DFT results

| Formula | Symmetry | Functional | Unit-cell edge length a [Å] | Lattice parameter c [Å] | Density [g/cm3] | Mean distance to the closest neighbouring atom [Å] |
|---|---|---|---|---|---|---|
| SnBi4S7 | P-3m1 | r²SCAN+rVV10 | 4.027 | 22.06 | 6.319 | 2.784 |